Simulation summary

rubidium tin phosphide Rb<sub>2</sub>SnP<sub>2</sub> in Ibam; r2SCAN+rVV10; field gradient Vzz (P): -8.19 ×10²¹ V/m²; field gradient's asymmetry (P): 0.69
cesium sodium thallium bromide Cs<sub>2</sub>NaTl<sub>3</sub>Br<sub>6</sub> in C2/m; r2SCAN+rVV10; field gradient Vzz (Cs): 2.06 ×10²¹ V/m²; field gradient's asymmetry (Cs): 0.80; quadrupole coupling size (Cs): 0.171 MHz; highest NQR line (Cs): 0.034 MHz; field gradient Vzz (Na): 0.42 ×10²¹ V/m²; field gradient's asymmetry (Na): 0.59
rubidium copper cobalt selenide RbCuCoSe<sub>3</sub> in P2<sub>1</sub>/m; r²SCAN; field gradient Vzz (Rb): -4.53 ×10²¹ V/m²; field gradient's asymmetry (Rb): 0.97; quadrupole coupling size (Rb): 14.6 MHz; highest NQR line (Rb): 8.38 MHz; field gradient Vzz (Cu): 3.53 ×10²¹ V/m²; field gradient's asymmetry (Cu): 0.78
Na5LuW4O16 in I41/a; r²SCAN; field gradient Vzz (Lu): -5.15 ×10²¹ V/m²; field gradient's asymmetry (Lu): 0.00; quadrupole coupling size (Lu): 435 MHz; highest NQR line (Lu): 93.2 MHz; field gradient Vzz (W): -18.7 ×10²¹ V/m²; field gradient's asymmetry (W): 0.21
Rb2Nb(IO3)6 in R-3; r²SCAN; field gradient Vzz (Rb): 2.77 ×10²¹ V/m²; field gradient's asymmetry (Rb): 0.05; quadrupole coupling size (Rb): 8.93 MHz; highest NQR line (Rb): 4.47 MHz; field gradient Vzz (Nb): -11.2 ×10²¹ V/m²; field gradient's asymmetry (Nb): 0.70
intermetallic Sc<sub>2</sub>Rh<sub>3</sub>In in P4/mmm; r²SCAN; field gradient Vzz (Sc): 0.85 ×10²¹ V/m²; field gradient's asymmetry (Sc): 0.00; quadrupole coupling size (Sc): 4.53 MHz; highest NQR line (Sc): 0.970 MHz; field gradient Vzz (In): -3.95 ×10²¹ V/m²; field gradient's asymmetry (In): 0.00
FrSbF<sub>6</sub> in R-3; r²SCAN; field gradient Vzz (Fr): 9.81 ×10²¹ V/m²; field gradient's asymmetry (Fr): 0.00; field gradient Vzz (Sb): -1.17 ×10²¹ V/m²; field gradient's asymmetry (Sb): 0.00; quadrupole coupling size (Sb): 15.4 MHz; highest NQR line (Sb): 4.62 MHz
Zr2V3Ru in P63/mmc; r²SCAN; field gradient Vzz (Zr): 1.20 ×10²¹ V/m²; field gradient's asymmetry (Zr): 0.01; quadrupole coupling size (Zr): 5.10 MHz; highest NQR line (Zr): 1.53 MHz; field gradient Vzz (V): -1.76 ×10²¹ V/m²; field gradient's asymmetry (V): 0.91
intermetallic Nb<sub>2</sub>WRh in P4/mmm; r²SCAN; field gradient Vzz (Nb): 1.13 ×10²¹ V/m²; field gradient's asymmetry (Nb): 0.00; quadrupole coupling size (Nb): 8.74 MHz; highest NQR line (Nb): 1.46 MHz; field gradient Vzz (W): 11.8 ×10²¹ V/m²; field gradient's asymmetry (W): 0.00
CrFePt2 in I-4m2; r²SCAN; field gradient Vzz (Cr): -0.78 ×10²¹ V/m²; field gradient's asymmetry (Cr): 0.00; quadrupole coupling size (Cr): 2.84 MHz; highest NQR line (Cr): 1.42 MHz; field gradient Vzz (Fe): -0.64 ×10²¹ V/m²; field gradient's asymmetry (Fe): 0.00
Sc5HfIn2 in Pbam; r²SCAN; field gradient Vzz (Hf): -10.3 ×10²¹ V/m²; field gradient's asymmetry (Hf): 0.30; quadrupole coupling size (Hf): 842 MHz; highest NQR line (Hf): 179 MHz; field gradient Vzz (In): 0.34 ×10²¹ V/m²; field gradient's asymmetry (In): 0.03
intermetallic V<sub>2</sub>Mo<sub>5</sub> in C2/m; r²SCAN; field gradient Vzz (V): -0.22 ×10²¹ V/m²; field gradient's asymmetry (V): 0.93; quadrupole coupling size (V): 0.276 MHz; highest NQR line (V): 0.054 MHz